Calculated properties

Within r2SCAN ΔSCF on r2SCAN+rVV10 geometries, a surface Ru atom (bonded to 9 Ru, and to N and Si of the adsorbate; 1.2 Å below the adsorbate-free surface's top heavy atom) beside reacted SiH2(NEt2)2 (split into C8H20N2Si (on O and Ru) and 2 × H (on Ru)) on Ru(0001)-p(2×2)-O (θ = 1/4, hcp sites) (coverage 0.57 per nm²) (remark: its lab check passed, but had no case like this; other products may be lower) is found to have a Ru 3d5/2 core-level binding energy (CLBE, Fermi-level reference, aligned to one measured peak) of 279.89 eV, a Ru 3d5/2 relative binding energy (substrate line set to zero) of -0.10 eV, a Ru 3d5/2 BE shift from the substrate line (initial-state part only) of -0.10 eV and a relaxation contribution to the Ru 3d5/2 chemical shift with respect to the substrate peak of 0.00 eV.